DFT results

Formula & Symmetry & Method & Computed electronic band gap [eV] \\
\hline
cobalt monophosphide & Pnma & WC & 0.00 \\
HfPt4Se9Te & P3m1 & r²SCAN+rVV10 & 0.00 \\